DFT results

CaS2 [I4/mcm] by GGA-PBEsol → lowest optical-branch frequency at the BZ center (negative for an imaginary mode) 86.77 1/cm, average high-frequency dielectric constant 6.569, mean long-wavelength refractive index 2.563
ZrTi3O2S2 [P3m1] by GGA-PBEsol → lowest optical-branch frequency at the BZ center (negative for an imaginary mode) 113.7 1/cm
AlTe [R3m], under 8 GPa pressure by r2SCAN+D3(BJ) → lowest optical-branch frequency at the BZ center (negative for an imaginary mode) 55.55 1/cm, mean κ_lat (T = 300 K) 11.10 W/mK, lattice contribution to the c-axis thermal conductivity at 300 K 8.912 W/mK, average lattice thermal conductivity of the isotopically pure crystal at 300 K 11.68 W/mK
Cu4P2Sr [R-3m] by GGA-PBEsol → lowest optical-branch frequency at the BZ center (negative for an imaginary mode) 83.77 1/cm
BCo2In2La [P4/mmm] by PET-OMat-S (machine-learned potential) → lowest optical-branch frequency at the BZ center (negative for an imaginary mode) 80.67 1/cm
PdSe2F [C2221], +1% uniaxial strain along [100] by GGA-PBEsol → lowest optical-branch frequency at the BZ center (negative for an imaginary mode) 56.23 1/cm
In2Te [Cmcm], +2% equibiaxial strain in (100), other strain components zero by GGA-PBEsol → lowest optical-branch frequency at the BZ center (negative for an imaginary mode) 15.25 1/cm
CdCsNaS2 [I-4m2] by LDA+U → lowest optical-branch frequency at the BZ center (negative for an imaginary mode) 48.96 1/cm, average high-frequency dielectric constant 4.956, mean long-wavelength refractive index 2.226, refractive index difference n_e − n_o -0.134
scheelite-type BaMoO4 [I41/a], -0.75% biaxial strain in the (001) plane by r²SCAN → lowest optical-branch frequency at the BZ center (negative for an imaginary mode) 75.63 1/cm, average high-frequency dielectric constant 3.389, mean long-wavelength refractive index 1.841, refractive index difference n_e − n_o -0.006
Ag2AuPt [P4mm] by GGA-PBEsol → lowest optical-branch frequency at the BZ center (negative for an imaginary mode) 72.48 1/cm, phonon-limited basal-plane resistivity at 300 K 3.462 uOhm cm, 300 K lattice-scattering resistivity along c 3.916 uOhm cm, λ_ep 0.163, mean free path l_e of conduction electrons at 300 K 27.82 nm
Ba2PdRh [R3m] by PET-OMAD-S (machine-learned potential) → lowest optical-branch frequency at the BZ center (negative for an imaginary mode) 46.98 1/cm
B2FeO6Tl [R-3], using the InFeB2O6 cell parameters by r²SCAN → lowest optical-branch frequency at the BZ center (negative for an imaginary mode) 141.3 1/cm